When orthorhombic AgHfZn₁₄ (space group Amm2, no. 38) is calculated with HSE06 hybrid DFT, the density of states within about 0.4 eV of the Fermi energy is 0.248 states/eV per atom.

When monoclinic I₅In₂Tl₃ (space group C2/m, no. 12) is calculated with GGA-PBEsol, the calculated smallest direct gap is 1.288 eV.

We ran GGA-PBEsol on a neutral Ir-on-Ga antisite (next to 4 Ga, 2 Hf and 8 Ir) in HfIr6Ga5 (space group Immm) (24-atom cell, from the pure elements) and found that its defect formation enthalpy ΔH_f is 2.5 eV.

When SnGe (space group P-6m2) is calculated with r2SCAN meta-GGA, the cell parameter a is 4.323 angstrom and the c is 21.39 angstrom.

We ran MACE-MPA-0 (machine-learned potential) on neutral antisite Si on the Ge sublattice (Si(Ge)) in monoclinic GeN₄SiZn₂ (space group Pm, no. 6) (supercell size: 32 atoms, reference: pure elements) and found that its defect formation enthalpy ΔH_f is -2.3 eV.

We ran r2SCAN meta-GGA on orthorhombic AlAu₆GaSr₄ (space group Fmm2, no. 42) (remark: doubtful: the cell and its end members may not have kept one structure) and found that its energy of mixing ΔE_mix (reference states: Sr₂Au₃Ga and Sr₂Au₃Al, both in space group Pmm2) is -0.466 meV per atom.

When the tetragonal MgMnP (100) surface (space group P4/nmm, no. 129) (9.3 Å thick layer) is calculated with r2SCAN meta-GGA, the net spin moment is 1.1 Bohr magnetons per atom.

We ran HSE06 hybrid DFT on orthorhombic As₄GaIn₄Sb (space group Imm2, no. 44) and found that its calculated smallest direct gap is 0.200 eV.

When Cu2InGaSe2Te2 (space group C2) is calculated with HISS+SOC, the calculated electronic band gap is 1.2 eV.

When a neutral Ge vacancy defect (Vac(Ge)) in orthorhombic Ba₂CuGeSi₂ (space group Fmmm, no. 69) (periodic cell with 24 atoms) is calculated with r2SCAN+SOC, the density of states within about 0.4 eV of the Fermi energy is 0.382 states/eV per atom.

We ran vdW-DF2 on the tetragonal Pd₆SiZn (100) surface (space group I4/mmm, no. 139) (10.1 Å thick layer) (remark: doubtful: it includes the strain energy of another functional's geometry) and found that its surface energy γ is 0.7 J m-2.

We ran r2SCAN meta-GGA on HfIrAl5 (space group P4/mmm) and found that its density of states within about 0.4 eV of the Fermi energy is 0.312 states/eV per atom.

We ran GGA-PBEsol on a substitutional Ni impurity at the Al site (Ni(Al)) in rhombohedral Al₆Ge₅ (space group R3̄c, no. 167) (1 of 24 replaced) and found that its substitution energy E_sub is 0.5 eV.

When rhombohedral As₄Ga₄SZn (space group R3m, no. 160) is calculated with mBEEF (remark: doubtful: it includes the strain energy of another functional's geometry), the formation energy is -0.5 eV/atom.

We ran HSE06 hybrid DFT on a (101) film of Al₃Fe₂Mn (~8 Å thick ({310} of the parent cubic lattice), outermost Al replaced by In) and found that its calculated electronic band gap is 0.0 eV.

We ran r2SCAN+SOC on a substitutional Cd impurity at the Si site (Cd(Si)) in FeB-type titanium monosilicide (space group Pnma, no. 62) (1 of 16 replaced) and found that its density of states within about 0.4 eV of the Fermi energy is 0.446 states/eV per atom.

We ran r2SCAN meta-GGA on triclinic BaCu₂O₈Sr (space group P1, no. 1) and found that its cell volume per atom is 14 Å3/atom.

When the (0001) surface of Co2Se3 (space group R-3c) (7.7 Å film) is calculated with PBEsol+DMFT, the max. long-lived d moment (PM state) is 0.086 μB, the instantaneous d-shell moment (maximum over sites) is 1.353 μB and the mass enhancement factor is 1.232.

When hexagonal Al₃Ge₂Mg₃Pt (space group P6̄2m, no. 189) is calculated with r2SCAN meta-GGA (remark: doubtful), the density of states within about 0.4 eV of the Fermi energy is 0.226 states/eV per atom.

We ran GGA-PBEsol on orthorhombic Cd₅MnNiZn (space group Amm2, no. 38) and found that its net spin moment is 0.4 Bohr magnetons per atom.

When a substitutional In impurity at the Cu site (In(Cu)) (site 2 of 2) in enargite-type Cu₃S₄Sb (1 of 12 replaced) is calculated with HSE06 hybrid DFT (remark: doubtful: the average over energy may be far from the value at the Fermi level itself, and can even change the other way), the density of states within about 0.4 eV of the Fermi energy is 0.016 states/eV per atom.

We ran HSE06 hybrid DFT on neutral antisite Ge on the Ni sublattice (Ge(Ni)) (12-fold site) in hexagonal GeNi₆Zn₂ (space group P6̄2m, no. 189) (supercell size: 27 atoms, reference: pure elements) (remark: doubtful: it includes the strain energy of another functional's geometry) and found that its defect formation enthalpy ΔH_f is 0.0 eV.

When monoclinic Ca₂InO₈Sc₃ (space group Cm, no. 8) is calculated with r2SCAN meta-GGA, the formation energy is -3.3 eV/atom.

We ran GGA-PBEsol on a neutral O interstitial (Oᵢ) in tetragonal Pd₆ZnZr (space group P4/mmm, no. 123) (supercell size: 32 atoms, reference: pure elements) and found that its defect formation enthalpy ΔH_f is -0.6 eV.

We ran PBE0 on a neutral H vacancy defect (Vac(H)) in hexagonal BaHIS (space group P6₃mc, no. 186) (periodic cell with 32 atoms) (remark: doubtful) and found that its calculated width of the largest electronic gap close to E_F is 2.798 eV.

When the tetragonal AgBr₆Cs₂Cu (100) surface (space group I4/mmm, no. 139) (7.4 Å thick layer) is calculated with HSE06 hybrid DFT, the average nearest-neighbor distance is 2.664 angstrom, the slab thickness d between the centres of the outermost atoms is 6.983 angstrom and the shortest interatomic distance d_min is 2.325 angstrom.

We ran PBEsol+DMFT on a substitutional Ag impurity at the Rh site (Ag(Rh)) in tetragonal GaRh₂V (space group I4/mmm, no. 139) (1 of 16 replaced) and found that its max. long-lived d moment (PM state) is 0.653 μB and its instantaneous d-shell moment (maximum over sites) is 1.934 μB.

We ran GGA-PBEsol on Mg4Au3Ga (space group P4/mmm) and found that its density of states within about 0.4 eV of the Fermi energy is 0.276 states/eV per atom.

When the (100) surface of Mg2IrSi2 (space group P4/mbm) (12.4 Å film) is calculated with r2SCAN meta-GGA, the density of states within about 0.2 eV of the Fermi energy is 0.399 states/eV per atom.

When ZrNi2Ge3 (space group I4/mmm) is calculated with r2SCAN+rVV10, the density of states within about 0.4 eV of the Fermi energy is 0.382 states/eV per atom.

When a (10-11) film of CoPt4 (about 7 Å thick ({733} on the underlying cubic axes), with Ir for the outermost Pt) is calculated with HSE06 hybrid DFT, the calculated electronic band gap is 0.0 eV.

We ran TM on tetragonal GeV₇ (space group I4/mmm, no. 139) (remark: doubtful: it includes the strain energy of another functional's geometry) and found that its formation energy is -0.2 eV/atom.